Computed values

[r2SCAN+rVV10] C11H11NO5Zn in P-1: single-crystal elastic constant C44 = 3.8 GPa, single-crystal elastic constant C55 = 18.2 GPa, single-crystal elastic constant C66 = 24.3 GPa, single-crystal elastic constant C14 = 0.3 GPa, single-crystal elastic constant C15 = 3.3 GPa, single-crystal elastic constant C16 = 13.9 GPa